We ran DFT (r2SCAN) on Zr$_{2}$N$_{2}$Te (space group No. 164) and found that its shear modulus is 72.2 GPa, its Young's modulus is 185 GPa, its Poisson ratio is 0.28, its density is 6.69 g/cm³, its hydrostatic bulk modulus is 140 GPa and its universal anisotropy index is 0.11. When Ca4Ga2Sn5 (space group P2/m) is calculated with DFT (r2SCAN), the electrons per atom (filled shells, Ga 4s) is 1.2, the band centre from the Fermi level (filled shells, Ga 4s) is -7.00 eV, the electrons per atom (filled shells, Ga 4p) is 2.7, the band centre from the Fermi level (filled shells, Ga 4p) is -2.88 eV, the electrons per atom (filled shells, Sn 5s) is 1.5 and the band centre from the Fermi level (filled shells, Sn 5s) is -7.25 eV. When AgF (space group P63/mmc) is calculated with DFT (r2SCAN), the mean Bader basin volume (Ag) is 22.1 Å³ and the mean Bader basin volume (F) is 13.6 Å³. We ran r2SCAN+U on CeFe2GeO6 (space group C2/m, No. 12) and found that its mean Bader charge (Ce) is 2.39 e, its mean Bader charge (Fe) is 1.42 e, its mean Bader charge (Ge) is 2.54 e and its mean Bader charge (O) is -1.29 e.